compound  system  theory  remark  result
amorphous indium zinc oxide with an atomic In:Zn ratio of 1:1  Zn atom (bonded to 4 O; 3.08 Å from the defect) at an O vacancy holding one H (charge -1; as H on metal; the missing O was bonded to 2 In and 1 Zn; nearest metals In at 1.9 Å, Zn at 2.1 Å, In at 2.2 Å, In at 3.2 Å and Zn at 3.6 Å)  HSE06 on r2SCAN geometries  such values missed their lab check; a learned potential made the glass; the structure isn't a minimum in HSE06; it may ionize in a larger cell; metals trap two of the electrons, and in HSE06 such forms are almost never as stable as charge +1  quadrupole coupling C_Q of ⁶⁷Zn 17.3 MHz
amorphous 3:1:1 indium-gallium-zinc oxide  Zn atom (neighbours O at 1.89, 1.93, 2.05 and 2.19 Å; nearest metal In at 3.12 Å; 2.07 Å from the defect) at an O vacancy (charge +2; the missing O was bonded to 2 In, 1 Ga and 1 Zn; nearest metals Zn at 2.1 Å, In at 2.4 Å, Ga at 2.5 Å, In at 2.7 Å and Zn at 3.3 Å)  LAK on r2SCAN geometries  such values missed their lab check; a learned potential made the glass; includes a lasting rearrangement of the glass; the sign means little, as η is near 1  quadrupole coupling C_Q of ⁶⁷Zn 41.4 MHz; field-gradient asymmetry η 0.84
amorphous 1:2:1 indium-gallium-zinc oxide  Zn atom (bonded to 4 O; 3.34 Å from the defect) at interstitial H (charge -1; as a hydroxyl; nearest metals Ga at 2.3 Å, In at 2.5 Å, Ga at 2.6 Å, In at 2.8 Å and Ga at 2.9 Å)  LAK on r2SCAN geometries  such values missed their lab check; a learned potential made the glass; it may ionize in a larger cell; metals trap two of the electrons, and in HSE06 such forms are almost never as stable as charge +1; includes a lasting rearrangement of the glass  quadrupole coupling C_Q of ⁶⁷Zn 20.3 MHz
amorphous Ga-Zn oxide (Ga:Zn = 1:5)  Zn atom (bonded to 4 O; 3.97 Å from the defect) at an O vacancy holding one H (charge +1; as H on metal; the missing O was bonded to 1 Ga and 3 Zn; nearest metals Zn at 1.5 Å, Zn at 2.1 Å, Zn at 2.1 Å, Ga at 2.4 Å and Zn at 3.4 Å)  HSE06 on r2SCAN geometries  such values missed their lab check; a learned potential made the glass  quadrupole coupling C_Q of ⁶⁷Zn 11.5 MHz
a-InGaZnO₄ obtained at a quenching rate of 3 K ps⁻¹  Zn atom (bonded to 5 O; 3.83 Å from the defect) at an O vacancy (charge 0; the missing O was bonded to 1 In, 1 Ga and 2 Zn; nearest metals In at 1.5 Å, Ga at 1.8 Å, Zn at 2.2 Å, Zn at 2.7 Å and Ga at 3.5 Å)  LAK on r2SCAN geometries  such values missed their lab check; a learned potential made the glass; includes a lasting rearrangement of the glass  quadrupole coupling C_Q of ⁶⁷Zn 21.5 MHz
amorphous 1:3:6 indium-gallium-zinc oxide  Zn atom (bonded to 4 O at 1.91 to 2.05 Å) (the higher in coupling of 2 such), defect-free, quenched sample 4  HSE06 on r2SCAN geometries  such values missed their lab check; a learned potential made the glass  quadrupole coupling C_Q of ⁶⁷Zn 34.4 MHz
amorphous indium zinc oxide with an atomic In:Zn ratio of 1:5  Zn atom (bonded to 4 O; 2.26 Å from the defect) at an O vacancy holding one H (charge +1; as H on metal; the missing O was bonded to 1 In and 4 Zn; nearest metals Zn at 1.8 Å, Zn at 2.2 Å, In at 2.2 Å, Zn at 2.6 Å and Zn at 2.7 Å)  LAK on r2SCAN geometries  such values missed their lab check; a learned potential made the glass; the sign means little, as η is near 1  quadrupole coupling C_Q of ⁶⁷Zn 9.2 MHz
amorphous In-Ga-Zn oxide (In:Ga:Zn = 1:1:4)  Zn atom (bonded to 4 O; 3.88 Å from the defect) at interstitial H (charge -1; as a hydroxyl; nearest metals In at 2.4 Å, Zn at 2.5 Å, In at 2.6 Å, Zn at 2.6 Å and Ga at 3.5 Å)  DFT-r2SCAN  such values missed their lab check; a learned potential made the glass; it may ionize in a larger cell; metals trap two of the electrons, and in HSE06 such forms are almost never as stable as charge +1  quadrupole coupling C_Q of ⁶⁷Zn 16.9 MHz; field-gradient asymmetry η 0.56
amorphous 1:3:2 indium-gallium-zinc oxide  Zn atom (bonded to 4 O; 3.61 Å from the defect) at an O vacancy holding one H (charge -1; as H on metal; the missing O was bonded to 1 In, 1 Ga and 2 Zn; nearest metals Ga at 1.5 Å, Zn at 1.9 Å, Zn at 2.6 Å, In at 2.7 Å and Ga at 3.6 Å)  HSE06 on r2SCAN geometries  such values missed their lab check; a learned potential made the glass; it may ionize in a larger cell; metals trap two of the electrons, and in HSE06 such forms are almost never as stable as charge +1  quadrupole coupling C_Q of ⁶⁷Zn -23.3 MHz
amorphous In-Ga-Zn oxide (In:Ga:Zn = 4:2:3)  Zn atom (bonded to 4 O at 1.89 to 2.09 Å), defect-free, quenched sample 1  DFT-r2SCAN  such values missed their lab check; a learned potential made the glass  quadrupole coupling C_Q of ⁶⁷Zn -25.2 MHz; field-gradient asymmetry η 0.76
amorphous In-Ga-Zn oxide (In:Ga:Zn = 1:1:2)  Zn atom (bonded to 3 O and 1 H; to 4 O without the defect; 1.77 Å from the defect) at an O vacancy holding one H (charge +1; as H on metal; the missing O was bonded to 1 In, 1 Ga and 2 Zn; nearest metals Zn at 2.0 Å, Zn at 2.0 Å, In at 2.2 Å, Ga at 2.5 Å and Zn at 3.4 Å)  DFT-r2SCAN  such values missed their lab check; a learned potential made the glass  quadrupole coupling C_Q of ⁶⁷Zn -23.4 MHz; field-gradient asymmetry η 0.29
amorphous In-Ga-Zn oxide (In:Ga:Zn = 3:2:1)  Zn atom (bonded to 5 O; 2.40 Å from the defect) at interstitial H (charge +1; as a hydroxyl; nearest metals Zn at 2.4 Å, Ga at 2.5 Å, In at 2.6 Å, In at 2.9 Å and Ga at 3.0 Å)  HSE06 on r2SCAN geometries  such values missed their lab check; a learned potential made the glass  quadrupole coupling C_Q of ⁶⁷Zn -25.6 MHz
amorphous 5:1:6 indium-gallium-zinc oxide  Zn atom (bonded to 5 O; to 4 O without the defect; 3.80 Å from the defect) at an O vacancy holding one H (charge -1; as H on metal; the missing O was bonded to 2 In and 2 Zn; nearest metals In at 1.6 Å, In at 1.9 Å, In at 2.5 Å, Zn at 2.5 Å and Zn at 2.8 Å)  HSE06 on r2SCAN geometries  such values missed their lab check; a learned potential made the glass; it may ionize in a larger cell; metals trap two of the electrons, and in HSE06 such forms are almost never as stable as charge +1; includes a lasting rearrangement of the glass  quadrupole coupling C_Q of ⁶⁷Zn -23.0 MHz
amorphous In-Ga-Zn oxide (In:Ga:Zn = 2:1:1)  Zn atom (bonded to 4 O; 2.44 Å from the defect) at interstitial H (charge -1; as a hydroxyl; nearest metals Zn at 2.4 Å, Zn at 2.5 Å, In at 2.6 Å, In at 2.8 Å and In at 3.0 Å)  DFT-r2SCAN  such values missed their lab check; a learned potential made the glass; metals trap two of the electrons, and in HSE06 such forms are almost never as stable as charge +1  quadrupole coupling C_Q of ⁶⁷Zn 18.4 MHz; field-gradient asymmetry η 0.61
amorphous gallium zinc oxide with an atomic Ga:Zn ratio of 2:1  Zn atom (bonded to 4 O; 2.53 Å from the defect) at interstitial H (charge -1; as a hydroxyl; nearest metals Zn at 2.4 Å, Zn at 2.5 Å, Zn at 2.6 Å, Zn at 2.8 Å and Ga at 2.8 Å)  DFT-r2SCAN  such values missed their lab check; a learned potential made the glass; metals trap two of the electrons, and in HSE06 such forms are almost never as stable as charge +1; includes a lasting rearrangement of the glass  quadrupole coupling C_Q of ⁶⁷Zn 29.0 MHz; field-gradient asymmetry η 0.43
amorphous 2:1:2 indium-gallium-zinc oxide  Zn atom (bonded to 3 O; to 4 O without the defect; 1.67 Å from the defect) at an O vacancy (charge 0; the missing O was bonded to 1 In, 1 Ga and 1 Zn; nearest metals Zn at 1.7 Å, In at 1.8 Å, Ga at 2.4 Å, Zn at 2.9 Å and In at 3.2 Å)  DFT-r2SCAN  such values missed their lab check; a learned potential made the glass  quadrupole coupling C_Q of ⁶⁷Zn -12.5 MHz; field-gradient asymmetry η 0.42